DFT results

Q: What does r²SCAN give for BaAgSi in P63/mmc?
A: The crystallographic density Dx is 5.392 g cm⁻³, the average nearest-neighbour interatomic distance is 2.892 Å, the lattice constant a is 4.432 Å, the c-axis length is 9.897 Å and the mean distance between the silver site and the 3 closest atoms is 2.559 Å.

Q: What does GGA-PBEsol give for Ag2CdGeS4 in I-4 (+0.75% biaxial strain in the (001) plane)?
A: The calculated VBM–CBM gap is 0.68 eV.
Measurements on unstrained Ag2CdGeS4 (orthorhombic, Pna2_1, Pna21) find a band gap of 2.32 eV.

Task: estimate the LDA result for rhombohedral CdAlSbSe in R3m.
Answer: minimum optical phonon frequency ω_min at the Γ point (imaginary modes negative) 42.30 cm-1

Q: What does r2SCAN+SOC give for tetragonal YCo2P2 in I4/mmm?
A: The magnetic moment is 0.32 μB/atom.

Task: estimate the MGGAC result for tetragonal PbSi6C7 in I-4m2.
Answer: calculated VBM–CBM gap 1.31 eV

Q: What does vdW-DF-cx give for infinite-layer SrCuO2 in P4/mmm?
A: The minimum optical phonon frequency ω_min at the Γ point (imaginary modes negative) is 144.4 cm-1.

Task: estimate the WC result for rhombohedral HfMoGe2 in R-3m.
Answer: electronic DOS in a window of about ±0.2 eV centered on the Fermi energy 0.617 states/eV per atom and ⟨vF⟩ 2.955 10⁵ m/s

Q: What does HSE06 give for cubic Ni7Ge in Fm-3m (+3.6% biaxial strain in the (001) plane) (remark: doubtful)?
A: The minimum optical phonon frequency ω_min at the Γ point (imaginary modes negative) is 115.4 cm-1.